Calculated properties

CdBe3O4 (I-42m), on the lattice of Be3ZnO4
functional: revPBE
calculated VBM–CBM gap: 3.36 eV

cubic argentous oxide (Pn-3m)
functional: HSE06
calculated VBM–CBM gap: 1.09 eV
observed: band gap 1.35 eV (approximate)